First-principles data

Task: estimate the LAK on r2SCAN geometries result for an In atom (bonded to 5 O at 2.00 to 2.33 Å) in amorphous In-Ga-Zn-O (In:Ga:Zn = 4:1:1) (defect-free, melt-quenched sample 6) (remark: such values missed their lab check, which had only other elements; a learned potential made the glass).
Answer: ¹¹⁵In NQCC (C_Q) 266 MHz

Q: What does r2SCAN give for the C<sub>O</sub>–Mg<sub>Hf</sub> center in HfZrO<sub>4</sub> [Pc, monoclinic] (chemically ordered alloy, most stable configuration at every charge state) (remark: not checked against measurements)?
A: The lowest diagonal component of the elastic dipole tensor in its principal axes, for charge state +2 and a Fermi level at the valence band edge (positive if it swells the crystal) is -0.4 eV, the median eigenvalue of P<sub>ij</sub> for q = +2 and E<sub>F</sub> = E<sub>v</sub> (positive = lattice expansion) is 6.5 eV and the highest elastic dipole principal value for the defect with charge +2, Fermi level at the top of the valence band (expansion positive) is 11.2 eV.

Q: What does RPBE-D3(0) on r2SCAN+rVV10 geometries give for single NH<sub>3</sub> on free-standing 1L h-BN (one molecule) with a 13-atom vacancy of the three hexagons about one B, each of the 9 rim atoms bonded to one H (remark: r2SCAN+rVV10 missed its lab check on the few such cases measured; partly strain, at r2SCAN+rVV10's lattice constant; only a gas that has settled in a well meets a barrier)?
A: The E<sub>TS</sub> − E<sub>sheet</sub> − E<sub>gas</sub> for permeation is -0.294 eV.

Q: What does r2SCAN+rVV10 give for the reaction O-B(NMe2)2* + H2O → O-B(NMe2)(OH)* + HNMe2 (co-reactant's ligand exchange; following O-H* + B(NMe2)3 → O-B(NMe2)2* + HNMe2; the grafted B is bonded to one O of the surface) on α-cristobalite SiO<sub>2</sub>(101) slab with 4.9 single Si–OH groups per square nanometer of surface (1.63 nm² supercell) (remark: this method missed its lab check on barriers; a lower path may exist)?
A: The activation energy E<sub>a</sub> measured from the adsorbed state is 0.85 eV, the transition-state energy relative to the separated reactants is 0.08 eV and the ΔE‡_rev (adsorbed products → TS) is 1.02 eV.

Task: estimate the r2SCAN result for an O atom (bonded to 2 In and 2 Zn; 2.97 Å from the defect) at an O vacancy (charge 0; the missing O was bonded to 2 In and 2 Zn; nearest metals In at 1.5 Å, Zn at 1.8 Å, Zn at 2.2 Å, Ga at 3.0 Å and In at 3.1 Å) in amorphous In-Ga-Zn oxide (In:Ga:Zn = 1:1:4) (remark: such values missed their lab check; a learned potential made the glass).
Answer: ¹⁷O quadrupole coupling constant (C_Q) 2.68 MHz and electric field gradient asymmetry parameter 0.37

Q: What does DD-PBE0 on HSE06 geometries give for S<sub>Si</sub> in diamond cubic Si [Fd-3m, cubic] (charge +1, spin 1/2, about Td symmetry, nucleus: Si with 4 Si at 2.35 to 2.36 Å, 4.5 Å from the atom with the most spin, mean of 6 alike) (remark: the isotropic part lacks core polarization)?
A: The isotropic ²⁹Si hyperfine parameter A<sub>iso</sub> is -3.63 MHz and the ²⁹Si dipolar hyperfine coupling T (A∥ = a<sub>iso</sub> + 2T) is 0.07 MHz.

Task: estimate the r2SCAN result for Ge substituting for Ru in amorphous Ru<sub>70</sub>Ta<sub>30</sub> (sample mean, one value per site) (remark: not checked against measurements; a learned potential made the glass; sites were chosen for an easy hop of the host's atom).
Answer: defect-pair binding energy with a neighbouring V_Ru (positive: attractive, negative: repulsive) 0.29 eV and migration barrier into a neighboring Ru vacancy 0.22 eV

Q: What does r2SCAN+rVV10 give for Mo(CO)6 adsorbed on bare monoclinic HfO2(001) (coverage 0.95 per nm², intact) (remark: the surface is metastable, as it has a lower form; a bond of the surface opens)?
A: The d<sub>min</sub>(O_ads-Hf_surf) is 2.08 Å, the d<sub>min</sub>(C_ads-O_surf) is 1.27 Å, the largest Δr(C–O) upon adsorption is 0.228 Å and the largest Δr(Mo–C) upon adsorption is 0.133 Å.